tungsten diarsenide (C2/m) / HSE06 / mean density of states in a window of roughly ±0.4 eV centred on E_F: 0.259 states/eV per atom
TaNbW2C3 (R3m), N substituting for C (site 3 of 3), 1 in 12 / r2SCAN / lattice parameter along the a axis: 3.072 angstrom / lattice constant c: 30.25 angstrom / mean distance between the dopant and its 6 nearest neighbours: 2.284 angstrom / relative change in volume per atom: -0.178 %
Zr4InTe8 (zirconium indium telluride) (R-3m), neutral interstitial N (N(i)), 26-atom cell, from the pure elements / r2SCAN / energy of formation: -0.1 eV
Ti3AlC (titanium aluminum carbide) (R-3m), Cd-for-Al substitution (CdAl), 1 in 7 / PBEsol / substitution energy E_sub: 0.5 eV
Mg2Cd2S3Se (Cm), (010) facet, 4.1 Å film / r2SCAN / computed band-gap energy: 3.2 eV
Pd7Cu4In (P-1) / HSEsol / mean density of states in a window of roughly ±0.4 eV centred on E_F: 0.279 states/eV per atom
Ba-Sr-Ca compound BaSr8Ca4 (I4/m), (100) facet, 7.4 Å film / optB88-vdW / mean density of states in a window of roughly ±0.2 eV centred on E_F: 1.350 states/eV per atom
Ge2PtS2Te2 (C2/m), free-standing 2D crystal, 1 layer / LDA / computed band-gap energy: 0.9 eV